| compound | case | functional | remark | EB(C 1s) (adsorbate-free surface E_vac = 0, calibrated to one experimental line) [eV] |
|---|---|---|---|---|
| clean m-HfO2(001) | C atom (bonded to 3 H and C; one of 2 alike) of intact adsorbed Ru(EtCp)2, adsorbed at an areal density of 0.95/nm² | HSE06 ΔSCF on r²SCAN+rVV10 geometries | its lab check passed, but had no case like this; the surface is metastable, as it has a lower form; partly dissociated, with a bond stretched by over 18%; a bond of the surface opens | 290.26 |